First-principles data

Compound, System, Theory, "Seebeck coefficient with 10²⁰ electrons per cm³ at 900 K, with scattering in proportion to the density of states [μV/K]", "Seebeck coefficient with 10²⁰ holes per cm³ at 900 K, with scattering in proportion to the density of states [μV/K]"
BaSi2-type BaGe2, "temperature: 900, doping: 20", scattering in proportion to the density of states in r2SCAN, -237, 179